{"formula": "RbTl2UBr6", "sg": "R3, #146", "xc": "r²SCAN+U", "CBM effective mass [m₀]": 2.90}
{"formula": "ordered Sr0.8Ca0.2S", "sg": "I4/mmm, #139", "xc": "r²SCAN+rVV10", "CBM effective mass [m₀]": 0.42}
{"formula": "CuGe2P3", "sg": "Imm2, #44", "xc": "HSE06 + spin-orbit coupling", "CBM effective mass [m₀]": 0.20}
{"formula": "ordered Hg0.5Zn0.5Te", "sg": "P-4m2, #115", "xc": "r²SCAN+rVV10", "CBM effective mass [m₀]": 0.06}
{"formula": "Ba(N3)Cl", "sg": "P21/m", "xc": "DFT (r2SCAN)", "CBM effective mass [m₀]": 1.00}
{"formula": "Fr2SeBr4", "sg": "I4/mmm, #139", "xc": "r²SCAN+rVV10", "CBM effective mass [m₀]": 0.78}
{"formula": "C4H20B6N2O14", "sg": "P-1, #2", "xc": "r²SCAN+rVV10", "CBM effective mass [m₀]": 0.72}
{"formula": "PdSnF6", "sg": "P-31c, #163", "xc": "DFT (r2SCAN)", "CBM effective mass [m₀]": 13.00}